First-principles data

Crystal & Space group & Functional & Result \\
\hline
DyCeTl₂Se₄ & P2/m, No. 10 & r²SCAN+rVV10 & electron effective mass along b 5.6 m₀; electron m* at 17° relative to [10−1] 8.4 m₀; electron m* at 12° relative to [101] 18 m₀ \\
GaAgSeS & I2₁2₁2₁, No. 24 & r2SCAN meta-GGA & conduction-band effective mass along c 0.15 m₀; electron effective mass along a 0.15 m₀; electron effective mass along b 0.16 m₀ \\
W₂CoLa₂Ba₂O₁₂ & R-3m, No. 166 & r²SCAN+U & in-plane (ab) electron effective mass 1.4 m₀; conduction-band effective mass along c 28 m₀ \\
NpMg₂Na₃O₆ & C2/m, No. 12 & r2SCAN meta-GGA & electron effective mass along b 7.1 m₀; electron effective mass along a 7.2 m₀; out-of-plane (⊥ ab) electron effective mass m* 49 m₀ \\
HgKAsCl₆ & P312, No. 149 & r²SCAN+rVV10 & in-plane (ab) electron effective mass 0.99 m₀; conduction-band effective mass along c 1.1 m₀ \\
K3Re2NCl10 & I4/mmm & r²SCAN+rVV10 & in-plane (ab) electron effective mass 6.2 m₀; conduction-band effective mass along c 1.1 m₀ \\
NpCuNaSe₃ & Cmcm, No. 63 & r2SCAN meta-GGA & electron effective mass along a 2.4 m₀; conduction-band effective mass along c 6.5 m₀; electron effective mass along b 46 m₀ \\
ULaSe₄ & C2/m, No. 12 & r²SCAN+rVV10 & electron effective mass along b 3.5 m₀; electron effective mass at 19° from the a axis 14 m₀; m_e* (19° from c*) 25 m₀ \\
VCs₂OF₅ & I4mm, No. 107 & r2SCAN meta-GGA & in-plane (ab) electron effective mass 31 m₀; conduction-band effective mass along c 50 m₀ \\
GdSeF & P4/nmm, No. 129 & r2SCAN meta-GGA & in-plane (ab) electron effective mass 0.38 m₀; conduction-band effective mass along c 1.2 m₀ \\
UTm₂Na₂S₆ & C2/m, No. 12 & r2SCAN meta-GGA & electron effective mass at 8° from the a axis 11 m₀; electron effective mass along b 22 m₀; m_e* (8° from c*) 36 m₀ \\
Rb2SrCeO4 & P2/m & r2SCAN meta-GGA & electron effective mass along b 14 m₀ \\
AgY₅S₈ & I-4, No. 82 & r2SCAN meta-GGA & in-plane (ab) electron effective mass 1.2 m₀; conduction-band effective mass along c 1.5 m₀ \\
Au₂Cu₂Se₇ & P-1, No. 2 & r²SCAN+rVV10 & electron effective mass at 11° from the c axis 0.35 m₀; m_e* at 21° from the (010) plane normal 0.64 m₀; electron m* at 21° relative to [1−10] 1.8 m₀ \\
HfAg₂TeO₆ & R3, No. 146 & r2SCAN meta-GGA & in-plane (ab) electron effective mass 0.35 m₀; conduction-band effective mass along c 0.45 m₀ \\
Li3NbO4 & P2/c & r2SCAN meta-GGA & m_e* (16° from c*) 1.4 m₀; electron effective mass along b 2.1 m₀; electron effective mass at 16° from the a axis 3.2 m₀ \\
InZnLaSe₃ & Pnma, No. 62 & r²SCAN+rVV10 & electron effective mass along b 0.29 m₀; conduction-band effective mass along c 1.4 m₀; electron effective mass along a 1.5 m₀ \\
AcCmZr₂O₇ & Imma, No. 74 & r2SCAN meta-GGA & electron effective mass along a 0.61 m₀; conduction-band effective mass along c 0.66 m₀; electron effective mass along b 0.71 m₀ \\
poitevinite (CuSO₄·H₂O) & - & r2SCAN meta-GGA & electron effective mass at 4° from the a axis 25 m₀ \\
PuYNa₂O₄ & P2/m, No. 10 & r2SCAN meta-GGA & electron effective mass along b 6.9 m₀; conduction-band effective mass along c 8.7 m₀ \\
CsReBr4 & Pbca & r²SCAN+rVV10 & electron effective mass along b 13 m₀; electron effective mass along a 24 m₀ \\
Sn₃S₂Br₂ & C2/m, No. 12 & r²SCAN+rVV10 & electron effective mass at 5° from the c axis 0.20 m₀; electron effective mass along b 0.23 m₀; CB effective mass m_e* at 5° from the a* direction 0.47 m₀ \\
ZrMgBa₂S₅ & Cmc2₁, No. 36 & r²SCAN+rVV10 & electron effective mass along a 0.29 m₀; conduction-band effective mass along c 1.1 m₀; electron effective mass along b 5.8 m₀ \\
RuNiKBr₆ & P312, No. 149 & r²SCAN+U+rVV10 & in-plane (ab) electron effective mass 18 m₀ \\
CrO & Cccm & r²SCAN+U & electron effective mass along b 0.51 m₀; electron effective mass along a 2.9 m₀; conduction-band effective mass along c 5.0 m₀ \\
FrCoF6 & P-1 & r²SCAN+U & electron m* at 10° relative to [111] 14 m₀ \\
Sc₂CeI₆ & C2/m, No. 12 & r²SCAN+rVV10 & electron effective mass along b 0.88 m₀; m_e* along [101] 4.5 m₀; electron m* at 14° relative to [10−1] 6.8 m₀ \\
SnYbBr₄ & P2/m, No. 10 & r²SCAN+rVV10 & electron effective mass along b 0.44 m₀; conduction-band effective mass along c 0.85 m₀; conduction-band effective mass along the bc-plane normal 9.0 m₀ \\
ZnAgKSe₂ & Cmme, No. 67 & r²SCAN+rVV10 & electron effective mass along b 0.23 m₀; conduction-band effective mass along c 0.31 m₀; electron effective mass along a 0.32 m₀ \\
RbSr2RuO5 & Immm & r2SCAN meta-GGA & electron effective mass along a 1.3 m₀; conduction-band effective mass along c 19 m₀; electron effective mass along b 34 m₀ \\
PdRaCl₆ & R-3m, No. 166 & r²SCAN+rVV10 & in-plane (ab) electron effective mass 0.95 m₀; conduction-band effective mass along c 0.53 m₀ \\
Ba₂CdB₂O₆ & C2/m, No. 12 & r2SCAN meta-GGA & m_e* (12° from c*) 0.39 m₀; electron effective mass along b 0.47 m₀; electron effective mass at 12° from the a axis 0.63 m₀ \\